First-principles data

Sc5MoN6 (C2/m), (010) surface, 4.7 Å film / HSE06 hybrid DFT / density of states within about 0.2 eV of the Fermi energy: 0.352 states/eV per atom
Fe2Ge (I4/mmm, tetragonal) / r2SCAN meta-GGA / density of states within about 0.2 eV of the Fermi energy: 0.566 states/eV per atom / average band velocity magnitude at EF: 4.880 10⁵ m/s / spin polarisation near the Fermi level: -49.51 % / maximum site-projected spin moment: 2.749 μB
AuCu2Zn (Pmm2, orthorhombic) / rVV10 / density of states within about 0.2 eV of the Fermi energy: 0.279 states/eV per atom / average band velocity magnitude at EF: 10.04 10⁵ m/s
Sc3HfC2S2 (P3m1, trigonal), (11-20) facet, film thickness 8.5 Å / HISS / density of states within about 0.2 eV of the Fermi energy: 0.189 states/eV per atom
TaCu (P4/nmm) / AM05 / density of states within about 0.2 eV of the Fermi energy: 0.762 states/eV per atom / average band velocity magnitude at EF: 4.524 10⁵ m/s
Mg4Rh5Zn (P4/mmm, tetragonal), (110) facet, film thickness 8.7 Å / HSE06 hybrid DFT / density of states within about 0.2 eV of the Fermi energy: 0.350 states/eV per atom
iron monoaluminide (FeAl) (Imma, orthorhombic), (010) facet, film thickness 8.0 Å / HSE06 hybrid DFT / density of states within about 0.2 eV of the Fermi energy: 0.230 states/eV per atom / spin polarisation near the Fermi level: -3.87 % / maximum site-projected spin moment: 3.119 μB
TiCr2, thin (10-10)-oriented layer, with a thickness of about 8 Å / DFT (PBEsol) / density of states within about 0.2 eV of the Fermi energy: 1.146 states/eV per atom
Sr3PdCu (P21/m), (100) surface, 14.1 Å film / DFT-LDA / density of states within about 0.2 eV of the Fermi energy: 0.470 states/eV per atom
MgLaRhGe2 (I-4m2), (100) surface, 12.5 Å film / HSE06 hybrid DFT / density of states within about 0.2 eV of the Fermi energy: 0.393 states/eV per atom
B19 MoRh / vdW-DF3-opt2 / density of states within about 0.2 eV of the Fermi energy: 0.781 states/eV per atom / average band velocity magnitude at EF: 5.161 10⁵ m/s
D019 WIr3 (P63/mmc), (10-10) surface, 4.8 Å film / HSE06 hybrid DFT (remark: doubtful) / density of states within about 0.2 eV of the Fermi energy: 0.745 states/eV per atom
Sc2ZrIn, thin (100)-oriented layer, ~13 Å thick ({110} of the parent tetragonal lattice), outermost Sc replaced by Ti / DFT-LDA / density of states within about 0.2 eV of the Fermi energy: 1.405 states/eV per atom
Ru2Rh3Pt4 (C2/m), (001) surface, 11.6 Å film / HISS / density of states within about 0.2 eV of the Fermi energy: 0.804 states/eV per atom
MgNiIn (Pnma), (100) surface, 4.3 Å film / HSE06 hybrid DFT (remark: doubtful) / density of states within about 0.2 eV of the Fermi energy: 0.689 states/eV per atom
Pd8SbSe2 (C2/m), (110) surface, 7.7 Å film / HISS / density of states within about 0.2 eV of the Fermi energy: 0.345 states/eV per atom
Pt8Ni (I4/mmm, tetragonal) / GAM / density of states within about 0.2 eV of the Fermi energy: 1.524 states/eV per atom / spin polarisation near the Fermi level: -40.99 % / maximum site-projected spin moment: 0.942 μB
Ti3RhPt2, thin (110)-oriented layer, ~8 Å thick ({110} of the parent tetragonal lattice) / r2SCAN meta-GGA / density of states within about 0.2 eV of the Fermi energy: 1.123 states/eV per atom
BaGa2Ge2 (I4/mmm, tetragonal), (100) facet, film thickness 4.5 Å / r2SCAN meta-GGA / density of states within about 0.2 eV of the Fermi energy: 0.253 states/eV per atom
Ti3Zn2N (P4132), (001) surface, 10.1 Å film / HSE06 hybrid DFT / density of states within about 0.2 eV of the Fermi energy: 0.601 states/eV per atom
Zr2RuPd (P4/mmm, tetragonal), (110) facet, film thickness 4.6 Å / HSE06 hybrid DFT / density of states within about 0.2 eV of the Fermi energy: 0.563 states/eV per atom
MgPt5Al2 (I4/mmm), (100) surface, 8.0 Å film / DFT (PBEsol) / density of states within about 0.2 eV of the Fermi energy: 0.476 states/eV per atom
Sn2S2SeTe (Pm), sheet, 2 layers / PBEsol+D3(BJ) / density of states within about 0.2 eV of the Fermi energy: 0.155 states/eV per atom
K2CuO2 (I4/mmm, tetragonal) / DFT-LDA / density of states within about 0.2 eV of the Fermi energy: 0.795 states/eV per atom / spin polarisation near the Fermi level: -99.99 % / maximum site-projected spin moment: 0.360 μB
Ca6NiSb2 (P-62m, hexagonal), (10-10) facet, film thickness 21.4 Å / r2SCAN meta-GGA / density of states within about 0.2 eV of the Fermi energy: 0.558 states/eV per atom
Y3CuAl3Ge2 (P-62m, hexagonal), (10-10) facet, film thickness 12.0 Å / r2SCAN meta-GGA / density of states within about 0.2 eV of the Fermi energy: 0.417 states/eV per atom
Mg2La2Sb2N (I4/mmm) / DFT (PBEsol) / density of states within about 0.2 eV of the Fermi energy: 0.355 states/eV per atom / polycrystalline shear modulus in the Voigt-Reuss-Hill approximation: 39.64 GPa / Young's modulus (Voigt–Reuss–Hill average): 98.95 GPa / elastic stiffness constant C11: 113.7 GPa / elastic stiffness constant C12: 60.20 GPa / elastic stiffness constant C13: 24.70 GPa
CuAlGe (F-43m, cubic), (110) facet, film thickness 10.1 Å / HSE06 hybrid DFT / density of states within about 0.2 eV of the Fermi energy: 0.275 states/eV per atom
Fe4Ni (R-3m) / r2SCAN+rVV10 / density of states within about 0.2 eV of the Fermi energy: 0.840 states/eV per atom / spin polarisation near the Fermi level: -68.46 % / maximum site-projected spin moment: 2.939 μB
Ti4Mo (I4/m), (101) surface, 8.7 Å film / rVV10 / density of states within about 0.2 eV of the Fermi energy: 1.394 states/eV per atom
PdNi2Zn3, thin (110)-oriented layer, t ≈ 8 Å, outermost Ni atoms replaced with Pt / DFT (PBEsol) (remark: doubtful) / density of states within about 0.2 eV of the Fermi energy: 0.549 states/eV per atom
Nb5Cr4Fe (P4/mmm), (101) surface, 6.0 Å film / DFT (PBEsol) / density of states within about 0.2 eV of the Fermi energy: 1.050 states/eV per atom / spin polarisation near the Fermi level: 2.08 % / maximum site-projected spin moment: 3.009 μB